Computed values

We ran r2SCAN meta-GGA on the Cd_In–Si_In center in zincblende InP (charge 0, Cs symmetry, local vibrational mode: the 7th highest of 8 found about its light atoms, in a phonon gap) (remark: further local modes may be missing) and found that its tilt of the defect Si atom's oscillation direction away from ⟨110⟩ is 7 °.